{"compound": "La3AuS6", "space_group": "P-1", "system": "(110) surface, 3.6 Å film", "method": "HISS+SOC", "E_vac − E_CBM [eV]": 3.86}
{"compound": "Ca2Pt3AgGe4", "space_group": "P-4m2", "system": "neutral Ca vacancy, 30-atom cell", "method": "hybrid DFT (HSE06)", "N(E) within ~0.4 eV of EF [states/eV per atom]": 0.359}